Computed values

GdPtPO (space group P4/nmm, no. 129) by PBEsol+SOC => calculated E_g 0.00 eV
LiBaCoH6 (space group F-43m) by r2SCAN => calculated E_g 2.46 eV
Hf3TiC2S2 (space group P-6m2) by r2SCAN => calculated E_g 0.00 eV
HfZr2PdNi3Sb4 (space group Pm, no. 6), biaxial ε_∥ = -0.8%, (001) plane by PBEsol => calculated E_g 0.00 eV
MnCu4S5 (space group I-4, no. 82), biaxial ε_∥ = +2%, (001) plane by HSE06 => calculated E_g 0.00 eV
W4IrPt3 (space group Fmm2, no. 42), +1.6% [010] uniaxial strain by TPSS => calculated E_g 0.00 eV
Zr4Co4AlSn (space group C2/m, no. 12) by r2SCAN => calculated E_g 0.00 eV
CrSb2 (space group Pnn2) by r²SCAN+rVV10 => calculated E_g 0.00 eV; vs experiment: CrSb2 (marcasite/loellingite type, Pnnm): band gap 0.14 eV (200 to 260 K, thermal gap, from slope Eg/2kT, resistivity vs temperature)